Calculated properties

r²SCAN gives a Zn atom (bonded to 4 O; 3.50 Å from the defect) at an O vacancy (charge +2; the missing O was bonded to 4 Zn; nearest metals Zn at 2.1 Å, Zn at 2.6 Å, Zn at 2.8 Å, Zn at 2.9 Å and Ga at 3.5 Å) in amorphous mixed oxide of indium, gallium and zinc in the atomic proportions 1:3:6 (remark: such values missed their lab check; a learned potential made the glass; the sign means little, as η is near 1) a zinc-67 quadrupolar coupling C_Q of -13.7 MHz and an asymmetry parameter η of the electric field gradient tensor of 0.94.

HSE06 on r2SCAN geometries predicts that a Zn atom (bonded to 4 O; 3.37 Å from the defect) at interstitial H (charge -1; as H on metal; nearest metals Ga at 1.6 Å, Zn at 2.0 Å, Ga at 3.1 Å, Zn at 3.1 Å and Zn at 3.2 Å) in amorphous Ga-Zn oxide (Ga:Zn = 5:1) (remark: such values missed their lab check; a learned potential made the glass; usually not the lowest form at this charge; includes a lasting rearrangement of the glass) has a zinc-67 quadrupolar coupling C_Q of 12.4 MHz.

r2SCAN with semicore states gives a Zn atom (bonded to 3 O at 1.89 to 1.97 Å) in non-crystalline In-Zn oxide of metal composition In:Zn = 1:5 (non-defective cell, melt-quench realization 6) (remark: such values missed their lab check; a learned potential made the glass) a zinc-67 quadrupolar coupling C_Q of 46.8 MHz.

LAK on r2SCAN geometries gives a Zn atom (bonded to 4 O; 3.92 Å from the defect) at an O vacancy holding two H (charge 0; as two H on metals; the missing O was bonded to 2 In, 1 Ga and 1 Zn; nearest metals Zn at 2.1 Å, Ga at 2.1 Å, In at 2.2 Å, In at 2.3 Å and In at 3.4 Å) in amorphous mixed oxide of indium, gallium and zinc in the atomic proportions 5:1:3 (remark: such values missed their lab check; a learned potential made the glass) a zinc-67 quadrupolar coupling C_Q of 18.8 MHz.